Formula  Space group  Case  Functional  Remark  Critical engineering shear strain at the stress peak [%]
Re  No. 194  under (10-10)[-12-10] shear, all other stress components relaxed  RPBE  not checked against measurements; in r2SCAN the structure is unstable, or nearly so, even before it's strained; earlier instabilities weren't tested  17.5